Calculated properties

K₂Ca₂SbBi in P4mm | DFT-HSE06 | computed largest Eg near the Fermi energy 1.763 eV | computed energy separation between the highest filled and lowest empty states 1.763 eV
LuSi₂NbO₈ in I4̄, neutral O vacancy (site 1 of 2), 60-atom cell, from the pure elements | DFT-HSE06 | formation enthalpy 5.67 eV
CaTiF6 in Fm-3m | DFT-HSE06 | computed minimum direct band gap 7.133 eV
Pd₅Au₂Zn₂ in C2/m | DFT-PBEsol | DOS within ~0.4 eV of EF 0.523 states/eV per atom
copper indium sulfide (010) surface in Pnma, 9.5 Å film | DFT-HSE06 | computed VBM–CBM gap 1.43 eV [measured: bulk CuInS2 (chalcopyrite, I-42d): band gap = 1.55 eV (direct)]
IrPdZnSn in I4̄m2, neutral Ir vacancy, 32-atom cell | DFT (LDA) | DOS within ~0.4 eV of EF 0.403 states/eV per atom
Ir₃Si (101) surface in I4/mcm, 10.9 Å film | DFT-r2SCAN | computed VBM–CBM gap 0.00 eV
Ta2ReMn in Pmma | DFT-r2SCAN | V/N 15.2 Å³ per atom
ordered AlAs₀.₅Sb₀.₅ in Fdd2 | rSCAN (remark: doubtful) | me* 0.33 m_0
ordered AlP₀.₆As₀.₄ in C2 | PET-MAD-S 1.6 (machine-learned potential) | GH 44.37 GPa | E_VRH 110.9 GPa | ν (Hill average) 0.250 | estimated Vickers hardness (empirical correlation) 6.700 GPa | polycrystalline longitudinal sound velocity 6.747 km/s | polycrystalline transverse sound velocity 3.895 km/s
Sc₂MoO₆ in P4₂/mnm, neutral Sc vacancy, 36-atom cell | SOGGA | computed largest Eg near the Fermi energy 1.427 eV | computed energy separation between the highest filled and lowest empty states 0.244 eV
Ag₂RhCl₆ in R3̄, two-dimensional crystal, 1 layer | DFT (LDA) (remark: doubtful) | electron work function 6.84 eV
RhSn₄ (001) surface in I4₁/acd, 17.4 Å film | vdW-DF3-opt2 (remark: doubtful) | DOS within ~0.2 eV of EF 0.308 states/eV per atom
Cs₂TcBr₆, (110)-oriented slab, about 11 Å thick (on the ordered crystal's own axes), with I for the outermost Br | DFT-PBEsol | average distance from each atom to its closest neighbor 2.775 Å | separation of the outermost nuclei along the surface normal 11.36 Å | nearest-neighbor distance between a substituted site and the rest of the film 2.663 Å
RuAl₃ in P4₂/mnm | DFT-HSE06 | V/N 17.1 Å³ per atom
CaCu₄Zn₄ (100) surface in I4/m, 8.2 Å film | DFT-r2SCAN (remark: doubtful: the cells may differ in a second way, such as a distortion that only some of them made, so their differences needn't come from the stated change) | surface energy 0.77 J m-2
SrIr₂SnSb in P4/nmm, As incorporated on the Sn sublattice, 12.5% As | DFT-r2SCAN | lattice parameter a 4.447 Å | cell length c 10.99 Å | average bond length at the dopant site (4 nearest neighbors) 2.525 Å | ΔV_atom/V_atom -0.848 %
Fe₃Co₆NiPd₅ in Cm | DFT-r2SCAN (remark: doubtful: it includes the strain energy of another functional's geometry) | FeCo₂Ni₂–FeCo₂Pd₂ mixing energy (R3m endmembers as reference) 15.85 meV/atom
PtNiGa (110) surface in C2/m, 10.2 Å film | optPBE-vdW | DOS within ~0.2 eV of EF 0.592 states/eV per atom
Fe₅Al₆ in C2/m, Cr incorporated on the Fe sublattice (8-fold site), 1 in 15 | DFT-PBEsol | ΔE_sub 1.16 eV
ZrCoSi in Cmcm | DFT-PBEsol (remark: doubtful: it relaxed to a cell whose proportions differ from the given one's by over 8%) | V/N 14.4 Å³ per atom
Ga₃AlN₃As in Pm, neutral Ga vacancy (site 1 of 6), 32-atom cell, from the pure elements | r2SCAN+D4 (remark: doubtful: it includes the strain energy of another functional's geometry) | formation enthalpy 2.25 eV
V₄Ni₃ in P6/mmm | DFT-r2SCAN | V/N 11.9 Å³ per atom
CaY₃Bi₄ (110) surface in P2/c, 11.2 Å film | HSEsol | computed VBM–CBM gap 0.00 eV
Cd₂Hg₃SeTe₄ in C2 | DFT-r2SCAN | mass density 6.890 g/cm3 | average distance from each atom to its closest neighbor 2.759 Å | lattice parameter a 14.50 Å | unit-cell parameter b 6.489 Å | cell length c 10.25 Å | β angle of the conventional unit cell 135.0 degrees
Sc₃Ru₂Co in C2/m, Fe incorporated on the Ru sublattice, 1 in 8 | optPBE-vdW (remark: doubtful: it includes the strain energy of another functional's geometry) | ΔE_sub 1.08 eV
Ga2AlAs3 in R3, neutral As vacancy (site 2 of 4), 48-atom cell | DFT-HSE06 | computed largest Eg near the Fermi energy 0.865 eV | computed energy separation between the highest filled and lowest empty states 0.000 eV
barium metal, (0001)-oriented slab, about 14 Å thick, with Sr for the outermost Ba | vdW-DF-cx | electron work function 0.92 eV
GeCu₂O₄ in Fddd, W incorporated on the Ge sublattice, 1 in 4 | PBEsol+SOC (remark: doubtful: the moment doesn't fit the electron count, so bands are partly filled on this k-mesh) | net spin magnetic moment per cell 1.399 μ_B | largest local magnetic moment (spin contribution) 0.449 μ_B | largest orbital moment magnitude on any atom 0.033 μ_B
GaAlNAs in Pmn2₁ | DFT-r2SCAN | DOS within ~0.4 eV of EF 0.038 states/eV per atom
Co₂PtCu₄ in P1 | MACE-MPA-0 (machine-learned potential) | GH 61.63 GPa | E_VRH 163.7 GPa | largest normal-mode wavenumber at the simulation cell's Brillouin-zone center 216.3 cm⁻¹ | Pt₃Cu₄–Co₃Cu₄ mixing energy (R3 endmembers as reference) -13.64 meV/atom | ν (Hill average) 0.328 | polycrystalline longitudinal sound velocity 4.685 km/s
Ta₅Pt (110) surface in C2/m, 12.7 Å film | EAM (force field) | surface energy 2.33 J m-2